Calculated properties

SrH4O2BrCl (space group Cm)
functional: r2SCAN
ΔE<sub>f</sub>: -1.58 eV atom⁻¹

VFeCoZn (space group F-43m)
functional: SevenNet-l3i5 (machine-learned potential)
lowest zone-center optical phonon frequency (negative if imaginary): 120.0 1/cm

In<sub>4</sub>Al<sub>2</sub>AsPSb<sub>4</sub> (space group C2), under 1 GPa pressure
functional: PBEsol
remark: without LO-TO splitting
top zone-centre optical mode: 348 1/cm

V<sub>4</sub>NbC<sub>4</sub> (space group I4/m)
functional: r2SCAN
near-Fermi-level density of states (DOS, window half-width ≈ 0.2 eV): 0.665 states/eV per atom